{"formula": "orthorhombic BaPtO₂", "sg": "Cmcm", "case": "temperature: 300", "xc": "Boltzmann equation in PET-OMAD, on a structure that the potential relaxed and DFT didn't", "ratio of coherences' conductivity κ_C to total lattice thermal conductivity at 300 K (Boltzmann equation, machine-learned force field) [%]": 3, "four-phonon scattering rate normalized to the total rate for heat-carrying phonons at 300 K (BTE with MLP force constants) [%]": 8, "mean free path above which phonons carry half of the heat at 300 K (Boltzmann transport, machine-learned potential) [nm]": 13.0}
{"formula": "AgGaO2", "sg": "Pna21", "case": "temperature: 300", "xc": "Boltzmann equation in PET-MAD, on a structure that the potential relaxed and DFT didn't", "ratio of coherences' conductivity κ_C to total lattice thermal conductivity at 300 K (Boltzmann equation, machine-learned force field) [%]": 33, "four-phonon scattering rate normalized to the total rate for heat-carrying phonons at 300 K (BTE with MLP force constants) [%]": 25, "mean free path above which phonons carry half of the heat at 300 K (Boltzmann transport, machine-learned potential) [nm]": 2.3}
{"formula": "trigonal Na₂Nb₂TeS₃", "sg": "P3m1", "case": "temperature: 300", "xc": "Boltzmann equation in PET-MAD, on a structure that the potential relaxed and DFT didn't", "ratio of coherences' conductivity κ_C to total lattice thermal conductivity at 300 K (Boltzmann equation, machine-learned force field) [%]": 2, "four-phonon scattering rate normalized to the total rate for heat-carrying phonons at 300 K (BTE with MLP force constants) [%]": 7, "mean free path above which phonons carry half of the heat at 300 K (Boltzmann transport, machine-learned potential) [nm]": 28.4}
{"formula": "trigonal La₂O₂Se", "sg": "P3̄m1", "case": "temperature: 300", "xc": "Boltzmann equation in PET-MAD, on a structure that the potential relaxed and DFT didn't", "ratio of coherences' conductivity κ_C to total lattice thermal conductivity at 300 K (Boltzmann equation, machine-learned force field) [%]": 1, "four-phonon scattering rate normalized to the total rate for heat-carrying phonons at 300 K (BTE with MLP force constants) [%]": 6, "mean free path above which phonons carry half of the heat at 300 K (Boltzmann transport, machine-learned potential) [nm]": 34.4}
{"formula": "monoclinic Tl₂Cu₂HfS₄", "sg": "C2/m", "case": "temperature: 300", "xc": "Boltzmann equation in PET-MAD, on a structure that the potential relaxed and DFT didn't", "ratio of coherences' conductivity κ_C to total lattice thermal conductivity at 300 K (Boltzmann equation, machine-learned force field) [%]": 23, "four-phonon scattering rate normalized to the total rate for heat-carrying phonons at 300 K (BTE with MLP force constants) [%]": 20, "mean free path above which phonons carry half of the heat at 300 K (Boltzmann transport, machine-learned potential) [nm]": 4.4}
{"formula": "tetragonal RbCd₄P₃", "sg": "P4/mmm", "case": "temperature: 300", "xc": "Boltzmann equation in PET-MAD, on a structure that the potential relaxed and DFT didn't", "ratio of coherences' conductivity κ_C to total lattice thermal conductivity at 300 K (Boltzmann equation, machine-learned force field) [%]": 12, "four-phonon scattering rate normalized to the total rate for heat-carrying phonons at 300 K (BTE with MLP force constants) [%]": 16, "mean free path above which phonons carry half of the heat at 300 K (Boltzmann transport, machine-learned potential) [nm]": 8.1}
{"formula": "tetragonal Be₃As₂", "sg": "P4₂/nmc", "case": "temperature: 300", "xc": "Boltzmann equation in PET-MAD, on a structure that the potential relaxed and DFT didn't", "ratio of coherences' conductivity κ_C to total lattice thermal conductivity at 300 K (Boltzmann equation, machine-learned force field) [%]": 3, "four-phonon scattering rate normalized to the total rate for heat-carrying phonons at 300 K (BTE with MLP force constants) [%]": 9, "mean free path above which phonons carry half of the heat at 300 K (Boltzmann transport, machine-learned potential) [nm]": 21.6}
{"formula": "orthorhombic LuYSc₂O₆", "sg": "Pmn2₁", "case": "temperature: 300", "xc": "Boltzmann equation in PET-MAD, on a structure that the potential relaxed and DFT didn't", "ratio of coherences' conductivity κ_C to total lattice thermal conductivity at 300 K (Boltzmann equation, machine-learned force field) [%]": 20, "four-phonon scattering rate normalized to the total rate for heat-carrying phonons at 300 K (BTE with MLP force constants) [%]": 5, "mean free path above which phonons carry half of the heat at 300 K (Boltzmann transport, machine-learned potential) [nm]": 14.6}
{"formula": "cubic Sc₂WN₄", "sg": "Fd3̄m", "case": "temperature: 300, grain: 50", "xc": "Boltzmann equation in PET-MAD, on a structure that the potential relaxed and DFT didn't", "ratio of coherences' conductivity κ_C to total lattice thermal conductivity at 300 K (Boltzmann equation, machine-learned force field) [%]": 2, "four-phonon scattering rate normalized to the total rate for heat-carrying phonons at 300 K (BTE with MLP force constants) [%]": 2, "mean free path above which phonons carry half of the heat at 300 K (Boltzmann transport, machine-learned potential) [nm]": 146.0, "orientationally averaged lattice thermal conductivity κ_lat with grain-boundary scattering (d = 50 nm, T = 300 K, ML potential, BTE) [W/(m K)]": 8}
{"formula": "monoclinic Tl₂Cu₂Sn₃Se₈", "sg": "C2/m", "case": "temperature: 300", "xc": "Boltzmann equation in PET-MAD, on a structure that the potential relaxed and DFT didn't", "ratio of coherences' conductivity κ_C to total lattice thermal conductivity at 300 K (Boltzmann equation, machine-learned force field) [%]": 23, "four-phonon scattering rate normalized to the total rate for heat-carrying phonons at 300 K (BTE with MLP force constants) [%]": 11, "mean free path above which phonons carry half of the heat at 300 K (Boltzmann transport, machine-learned potential) [nm]": 4.9}
{"formula": "Li3Tm5P2S6", "sg": "R3m", "case": "temperature: 300", "xc": "Boltzmann equation in PET-OMat, on a structure that the potential relaxed and DFT didn't", "ratio of coherences' conductivity κ_C to total lattice thermal conductivity at 300 K (Boltzmann equation, machine-learned force field) [%]": 3, "four-phonon scattering rate normalized to the total rate for heat-carrying phonons at 300 K (BTE with MLP force constants) [%]": 8, "mean free path above which phonons carry half of the heat at 300 K (Boltzmann transport, machine-learned potential) [nm]": 26.7}
{"formula": "orthorhombic LaAuTe₂", "sg": "Pbcm", "case": "temperature: 300", "xc": "Boltzmann equation in PET-OMat, on a structure that the potential relaxed and DFT didn't", "ratio of coherences' conductivity κ_C to total lattice thermal conductivity at 300 K (Boltzmann equation, machine-learned force field) [%]": 20, "four-phonon scattering rate normalized to the total rate for heat-carrying phonons at 300 K (BTE with MLP force constants) [%]": 19, "mean free path above which phonons carry half of the heat at 300 K (Boltzmann transport, machine-learned potential) [nm]": 4.6}